Computed values

EuCl2·2H2O (C2/m) by r²SCAN+D3 (remark: the magnetic order is undecided) => maximum local magnetic moment 6.77 Bohr magnetons, magnetic polarization J 0.56 T, energy of the lowest non-ferromagnetic order relative to the ferromagnetic state 0.0 meV per magnetic atom
WOCl2 (tungsten(IV) oxydichloride) (C2/m), NM calculation by r²SCAN+rVV10 => cell volume per atom 18.9 Å³/atom
SrLu2ZnO5 (Immm) by r2SCAN => mass per unit volume 8.31 g/cm^3, formation energy ΔEcp relative to the most competing phases 101 meV atom⁻¹, E_coh 5.99 eV atom⁻¹
Na2NiSe2 (C2/m) by r2SCAN => total magnetic moment per atom 0.00 μB/atom
LiBeH3 (P-1) by r2SCAN => calculated smallest valence-to-conduction band separation at the same k-point 5.28 eV
Na2LiPO4 (Pc) by r2SCAN => mass per unit volume 2.58 g/cm^3, formation energy ΔEcp relative to the most competing phases 10 meV atom⁻¹, E_coh 4.75 eV atom⁻¹
Fe5NiAs6 (C2/m) by r2SCAN => total magnetic moment per atom 0.00 μB/atom
LiMn2GeN (P4/mmm), transition: Néel by PBE force theorem => force-theorem Weiss temperature -165 K